Simulation summary

## Rb2CdGeS4 (I-4)
SCAN results
calculated smallest direct gap: 2.623 eV

## orthorhombic FeC₄O₄ (Ibam)
PBEsol results
calculated smallest direct gap: 2.172 eV